Simulation summary

Within DFT-HSE06, an O vacancy near the interface of amorphous Al2O3 on amorphous SiO2 (0.5 Å into the amorphous Al2O3 from interface 2, at a site bonded to 3 Al) (remark: one site in one model; a metastable level; includes a wider rearrangement of the stack; not converged with the cell's size; this method missed its lab check) is found to have a thermodynamic transition level ε(+1/0) relative to the valence band maximum of amorphous Al2O3 of 2.91 eV, an Ec − E(+1/0), amorphous Al2O3 of 2.52 eV, a thermodynamic transition level ε(+1/0) relative to the valence band maximum of amorphous SiO2 of 3.40 eV and an Ec − E(+1/0), amorphous SiO2 of 4.08 eV.